DFT results

According to DFT-HSE06, K2PdPtO4 [Amm2] has a calculated energy gap of 1.59 eV.
At the DFT-HSE06 level, orthorhombic La2CuAlS5 [#36] shows a calculated energy gap of 1.86 eV.
According to r²SCAN+rVV10, monoclinic Na3GdI2Br4 [#5] has a calculated energy gap of 2.73 eV.
According to DFT-r2SCAN, tetragonal Zr2CuIn [#139] has a calculated energy gap of 0.00 eV.
According to DFT-HSE06, monoclinic Rb3LiOsO4 [#15] has a calculated energy gap of 2.12 eV.
According to r²SCAN+rVV10, monoclinic C3H6NO5PZn [#14] has a calculated energy gap of 5.22 eV.
According to DFT-HSE06, monoclinic CaCoP4O12 [#15] has a calculated energy gap of 5.02 eV.
At the DFT-HSE06 level, tetragonal Ag2S [#129] shows a calculated energy gap of 1.17 eV. Experiment gives Ag2S (monoclinic, P21/c) a band gap of 1.0 eV.
At the DFT-HSE06 level, triclinic Ba4Sr2Y3Sb3O18 [#1] shows a calculated energy gap of 5.69 eV.
At the r²SCAN+rVV10 level, rhombohedral CsAuAl2Br8 [#148] shows a calculated energy gap of 2.42 eV.
According to DFT-HSE06, Cs2BaPu2O7 [I4/mmm] has a calculated energy gap of 2.75 eV.
At the DFT-HSE06 level, Sc(SeH)Se [Pmn21] shows a calculated energy gap of 1.61 eV.
At the r²SCAN+rVV10 level, tetragonal Rb2PdSe16 [#117] shows a calculated energy gap of 1.10 eV.
According to DFT-HSE06, C12H10Br2Te [I41] has a calculated energy gap of 3.58 eV.
According to DFT-HSE06, monoclinic Ag3MnCl6 [#14] has a calculated energy gap of 0.29 eV.
According to DFT-HSE06, tetragonal Li6NBr2Cl [#87] has a calculated energy gap of 3.49 eV.